Computed values

formula; system; method; remark; isotropic component of the aluminum-27 hyperfine interaction [MHz]; axial part b of the aluminum-27 hyperfine interaction (A∥ = A_iso + 2b) [MHz]
alpha-Al2O3; pair made of the H interstitial and the H interstitial, charge -1, spin 1/2, about C1 symmetry, nucleus: Al with 6 O at 1.87 to 2.00 Å and 1 H at 1.91 Å, 1.91 Å from the atom with the most spin; r2SCAN on HSE06 geometries; "this charge is never the stable one; the isotropic part lacks core polarization"; -28.7; 3.00